First-principles data

Compound  System  Theory  Remark  Formation energy per atom [eV/atom]
W$_{2}$SSe$_{3}$  two-dimensional crystal  SCAN  doubtful: it includes the strain energy of another functional's geometry  -0.57